[SevenNet-l3i5 (machine-learned potential)] Au7Cu3 (C2): lowest optical phonon at the zone centre (negative if imaginary) = 37.32 cm⁻¹
[DFT-r2SCAN] Ge13Si (R3m), -1.5% (10-10) biaxial strain: energy relative to the unstrained cell = 5.773 meV/atom, mean in-plane stress, positive in tension = -2.758 GPa
[DFT-r2SCAN] TiMoSe2Te2, two-dimensional structure (remark: doubtful: it includes the strain energy of another functional's geometry): formation energy = -0.6 eV/atom
[rev-vdW-DF2] ordered TiS0.5SeTe0.5 (P3m1), +3% (0001) biaxial strain: volume = 23 Å³/atom
[PET-OMat-S (machine-learned potential)] Ti2Mo2CN (Imm2), +1.6% (100) biaxial strain, out-of-plane dimension fixed: energy relative to the unstrained cell = 9.487 meV/atom, mean in-plane stress, positive in tension = 7.406 GPa
[rev-vdW-DF2] ordered W0.25Mo0.75Te2 (P-6m2), uniaxial [0001] strain of +2%: electron effective mass = 0.52 m_e
[MACE-MPA-0 (machine-learned potential)] ordered Ba0.5Sr0.5HfO3 (P4/mmm), +0.8% (001) biaxial strain: energy relative to the unstrained cell = 2.019 meV/atom, mean in-plane stress, positive in tension = 2.739 GPa
[DFT-PBEsol] InSn (P63/mmc): density = 6.933 g/cm³, mean distance to the nearest neighbour = 3.043 Å, lattice constant a = 4.447 Å, lattice constant c = 6.533 Å, shortest distance from Sn to another atom = 3.043 Å